Computed values

| compound | space group | system | functional | magnetic moment [μB/atom] |
|---|---|---|---|---|
| FeCo2Ni intermetallic | P4mm, #99 | on the lattice of FeCo2Pd | revPBE | 1.7 |
| Fe3Co2Ni7 intermetallic | Pmm2, #25 | +3.6% biaxial strain in the (001) plane | DFT-PBEsol | 1.3 |